DFT results

## RbPH (space group P1)
GGA-PBEsol results
formation enthalpy: -0.3 eV per atom

## Mg2LaAu2Ga2 (space group R-3m)
LDA results
density of states within about 0.2 eV of the Fermi energy: 0.715 states/eV per atom

## trigonal Al$_{2}$GaP$_{3}$ (space group P3m1, no. 156), ε_[0001] = -0.8%, uniaxial
MACE-MPA-0 (machine-learned potential) results
remark: without LO-TO splitting
ω$_{max}$(Γ): 440 cm-1

## tetragonal Fe$_{2}$NNiZn (space group P4/mmm, no. 123)
GGA-PBEsol results
formation enthalpy: -0.2 eV per atom

## tetragonal BGaIn$_{2}$Sb$_{4}$ (space group I-42m, no. 121)
HSE results
calculated band-gap energy: 0.3 eV

## triclinic Cu$_{2}$SSe$_{3}$SnZn (space group P1, no. 1), ε_[001] = -1.5%, uniaxial
r²SCAN results
V/N: 22 Å³ per atom

## Zr2MnZn (space group P4/mmm), at 5 GPa
r²SCAN results
volumetric strain: -3.409 %

## monoclinic MgPb$_{2}$S$_{6}$Zn$_{3}$ (space group Pm, no. 6)
r²SCAN results
calculated density: 4.965 g/cm3
⟨d$_{NN}$⟩: 2.430 Å
cell parameter a: 6.797 Å
b: 3.919 Å
lattice parameter c: 10.63 Å
conventional unit cell angle β: 102.3 degrees

## tetragonal GaKPbS$_{4}$ (space group I-4, no. 82)
SevenNet-l3i5 (machine-learned potential) results
elastic stiffness coefficient c$_{44}$: 8.72 GPa
ν$_{H}$: 0.299
polycrystalline longitudinal elastic wave velocity v$_{l}$: 2.902 km s⁻¹
polycrystalline shear wave velocity: 1.555 km s⁻¹
Θ$_{D}$ (elastic): 162.9 K

## tetragonal AsCrMn (space group P4/nmm, no. 129)
LDA results
remark: doubtful
density of states within about 0.2 eV of the Fermi energy: 1.170 states/eV per atom
spin polarization near the Fermi level: 2.74 %
maximum atom-resolved spin moment: 2.111 μB
magnetocrystalline anisotropy K per atom (K > 0 for an easy axis): -0.081 meV atom⁻¹
magnetocrystalline anisotropy energy density (positive for an easy axis): -0.991 MJ/m³
m$_{L}$ (most magnetic element): 0.023 μB
experiment: AsCrMn (Cu2Sb type, P4/nmm): ordered moment 3.14 μB (for Mn, M(II) site, mainly Mn)

## monoclinic Se$_{4}$Te$_{3}$ (space group C2/m, no. 12), P = 1.5 GPa
LDA results
remark: doubtful: it relaxed to a cell whose proportions differ from the given one's by over 8%
V/N: 27 Å³ per atom

## AlSBr (space group P21/m)
r2SCAN0 results
calculated E$_{g}$^dir: 5.301 eV

## rhombohedral AuCd$_{2}$Zn$_{3}$ (space group R-3m, no. 166), under biaxial strain of +1% in the (0001) plane
r²SCAN results
out-of-plane strain ε$_{⊥}$ for the (0001) orientation: -0.690 %

## rhombohedral Ca$_{2}$PtRh$_{3}$ (space group R-3m, no. 166)
PBEsol+SOC results
density of states within about 0.2 eV of the Fermi energy: 0.843 states/eV per atom

## rhombohedral Al$_{7}$As$_{2}$Sb$_{5}$ (space group R3m, no. 160), under biaxial strain of -2% in the (0001) plane
PET-OMAD-S (machine-learned potential) results
strain-induced change in total energy: 7.836 meV atom⁻¹
average of the two in-plane principal stresses (tension taken as positive): -2.340 GPa

## tetragonal CrMo$_{4}$Si$_{3}$ (space group I4/mcm, no. 140), under biaxial strain of -0.5% in the (100) plane
MACE-MPA-0 (machine-learned potential) results
V/N: 14 Å³ per atom

## tetragonal HfNi$_{4}$S$_{4}$ (space group I-42m, no. 121)
GGA-PBEsol results
formation enthalpy: -0.6 eV per atom

## hexagonal GaMn$_{6}$Si$_{5}$Zr (space group P-6m2, no. 187)
GGA-PBEsol results
B$_{0}$: 170 GPa

## tetragonal Ag$_{2}$NiS$_{4}$Sn (space group I-4, no. 82)
optB88-vdW results
density of states within about 0.4 eV of the Fermi energy: 0.579 states/eV per atom
maximum atom-resolved spin moment: 0.710 μB

## orthorhombic Cd$_{2}$InNaS$_{4}$ (space group Fmm2, no. 42)
r²SCAN results
V/N: 26 Å³ per atom

## monoclinic Ag$_{4}$S$_{2}$SiSnTe$_{4}$ (space group Cm, no. 8), ε_[010] = +2.4%, uniaxial
r²SCAN results
V/N: 29 Å³ per atom

## monoclinic F$_{4}$Si (space group C2/c, no. 15)
r2SCAN+D3(BJ) results
remark: doubtful
cell parameter a: 8.800 Å
b: 4.236 Å
lattice parameter c: 8.171 Å

## tetragonal Ru$_{3}$Ti$_{5}$ (space group P4/mmm, no. 123), +2.4% biaxial strain in (100), no Poisson relaxation
HSE results
density of states within about 0.2 eV of the Fermi energy: 0.546 states/eV per atom

## rhombohedral Rh$_{4}$YZnZr$_{2}$ (space group R-3m, no. 166)
r²SCAN results
V/N: 17 Å³ per atom